{"compound": "ordered In₀.₄Al₀.₆P₀.₄As₀.₆", "space_group": "R3m, No. 160", "method": "PBEsol+D3", "m_h* (harmonic average over directions) [m_e]": 0.226}
{"compound": "ordered Ge₀.₂₅Si₀.₇₅", "space_group": "Cm, No. 8", "system": "+0.5% axial strain in the [100] direction", "method": "PBEsol", "m_h* (harmonic average over directions) [m_e]": 0.180, "strain energy per atom [meV atom⁻¹]": 0.243, "uniaxial stress (+ tensile, − compressive) [GPa]": 0.752}
{"compound": "BiAsSe₂Te", "space_group": "R3m, No. 160", "method": "GLLB-SC", "m_h* (harmonic average over directions) [m_e]": 0.175}
{"compound": "CuAgAl₂Se₄", "space_group": "I-4, No. 82", "system": "biaxially strained by +1% in the (001) plane", "method": "PBEsol", "m_h* (harmonic average over directions) [m_e]": 0.344, "strain energy per atom [meV atom⁻¹]": 0.896, "mean in-plane stress (negative in compression) [GPa]": 0.646}
{"compound": "ScB₅N₆", "space_group": "P-62m, No. 189", "method": "LDA", "m_h* (harmonic average over directions) [m_e]": 1.999}
{"compound": "tetragonal thallium indium ditelluride", "space_group": "I4/mcm, No. 140", "system": "applied [100]–[001] shear of +3%", "method": "PBE", "m_h* (harmonic average over directions) [m_e]": 0.435, "strain energy per atom [meV atom⁻¹]": 1.022, "shearing stress [GPa]": 0.317}
{"compound": "Fe2Se3O9", "space_group": "P63/m", "system": "+1.5% uniaxial strain along [0001]", "method": "r2SCAN", "remark": "not the ground state; doubtful", "m_h* (harmonic average over directions) [m_e]": 3.295}
{"compound": "1T-HfSe2", "space_group": "P-3m1", "system": "+1% biaxial strain in the (0001) plane, other dimensions held", "method": "r2SCAN+rVV10", "m_h* (harmonic average over directions) [m_e]": 0.584, "strain energy per atom [meV atom⁻¹]": 2.225, "mean in-plane stress (negative in compression) [GPa]": 1.476}
{"compound": "Ba3ZrTi2O9", "space_group": "Cmm2", "system": "+0.8% biaxial strain in the (100) plane", "method": "PBEsol", "remark": "doubtful", "m_h* (harmonic average over directions) [m_e]": 1.240}
{"compound": "Ge4SeS7", "system": "sheet", "method": "PBEsol", "m_h* (harmonic average over directions) [m_e]": 0.346}
{"compound": "rock salt potassium bromide", "space_group": "Fm-3m, No. 225", "system": "at a pressure of 3 GPa", "experimental value": "KBr (cubic, Fm-3m) at ambient pressure: melting point = 730 °C (single crystal)", "method": "r2SCAN", "m_h* (harmonic average over directions) [m_e]": 1.167, "T_m [K]": 1272}
{"compound": "BaPbSn₂O₆", "space_group": "Amm2, No. 38", "system": "biaxially strained by +2% in the (001) plane", "method": "PBE", "remark": "doubtful", "m_h* (harmonic average over directions) [m_e]": 1.500}